Calculated properties

Calculations on the (001) TlO4Br surface (Pnma, orthorhombic) (7.6 Å film) with HSE06 yield a calculated smallest direct gap of 5.035 eV.

With HSE06, we obtain for a (001)-oriented surface of Y2PbTe4 (yttrium lead telluride) (C2/m, monoclinic) (20.4 Å film) a calculated smallest direct gap of 1.128 eV.

Calculations on a 2D slab of ZrSnS4 (zirconium tin sulfide) (Cm, monoclinic) (1 layer) with r2SCAN+D3(BJ) yield a calculated smallest direct gap of 1.267 eV.

With r2SCAN+rVV10, we obtain for Tl4InBr5 (I4/m) a calculated smallest direct gap of 2.143 eV.